DFT results

We ran r²SCAN+SOC on Y$_6$As$_2$PS$_3$ (P$\bar{1}$) and found that its near-Fermi-level density of states (DOS, window half-width ≈ 0.4 eV) is 0.309 states/eV per atom.

When Ga$_3$AlIr$_2$Zr$_2$ (Cm) is calculated with DFT-r2SCAN, the formation enthalpy is -0.8 eV atom⁻¹.

We ran DFT-PBEsol on a Ga substitutional on Al in AlIrLa (P$\bar{6}$2m) (dopant: Ga, 16.7%) and found that its near-Fermi-level density of states (DOS, window half-width ≈ 0.4 eV) is 0.685 states/eV per atom.

When GaInPSb(010) (Cm) (slab thickness = 4.2 Å) is calculated with DFT-r2SCAN, the calculated energy gap is 1.7 eV.

We ran DFT-r2SCAN on neutral interstitial Sr in Al$_4$YSr (F$\bar{4}$3m) (24-atom simulation cell) and found that its displacement d$_{max}$ of the most displaced host atom is 1.466 Å.

When a neutral Ta-site vacancy in WTa$_2$Ge$_3$Si$_3$ (C2) (27-atom supercell, referenced to the pure elements) is calculated with DFT-r2SCAN, the formation energy is 2.5 eV.

When SnPd$_2$Ti(100) (I4/mmm) (slab thickness = 4.3 Å) is calculated with r²SCAN+D3(BJ)-ATM, the near-Fermi-level density of states (DOS, window half-width ≈ 0.2 eV) is 0.799 states/eV per atom.

When InPtZr (F$\bar{4}$3m) is calculated with DFT-PBEsol, the near-Fermi-level density of states (DOS, window half-width ≈ 0.2 eV) is 1.931 states/eV per atom and the ⟨v$_F$⟩ is 1.622 10⁵ m/s.

We ran DFT-PBEsol on MnPd3Al4 (P4/mmm) and found that its unit-cell edge length a is 2.967 Å and its unit-cell parameter c is 12.35 Å.

When SnVO$_4$(110) (I4$_1$md) (slab thickness = 4.6 Å) is calculated with DFT-r2SCAN, the near-Fermi-level density of states (DOS, window half-width ≈ 0.2 eV) is 0.229 states/eV per atom, the spin polarization near the Fermi level is -1.29 % and the highest spin moment of any atom is 0.024 μB.

When Ge substituting for P (site 1 of 2) in Ga5P2AsSb2 (C2) (1 in 6) is calculated with DFT-HSE06, the calculated maximum gap around the Fermi energy is 0.760 eV and the calculated E$_{LUMO}$ − E$_{HOMO}$ is 0.000 eV.

We ran mBJ on W$_2$MoCa$_4$SeO$_{16}$ (P2) and found that its reciprocal of the direction-averaged inverse hole effective mass is 3.040 m_e.

We ran PBEsol+DMFT on RuNaO$_2$ (Pnnm) and found that its maximum long-time d-shell magnetic moment in the paramagnetic phase is 0.334 μB, its largest instantaneous d-shell moment m$_{inst}$ is 1.386 μB and its quasi-particle mass in units of the bare band mass is 1.430.

When a Cu substitutional on Ag in AgRhTe$_4$ (P2/m) (substitution level 1/4) is calculated with DFT (LDA), the near-Fermi-level density of states (DOS, window half-width ≈ 0.4 eV) is 0.387 states/eV per atom.

We ran r²SCAN+D3(BJ) on an atomically thin sheet of phosphonium bromide (PH$_4$Br) (P4/nmm) (1L nanosheet) and found that its electron affinity χ is 1.7 eV.

We ran optB88-vdW on a Se substitutional on S (3-fold site) in SnGe$_4$S$_2$Te$_3$ (Cm) (substitution level 1/6) (remark: doubtful: it includes the strain energy of another functional's geometry) and found that its substitution energy is 0.4 eV.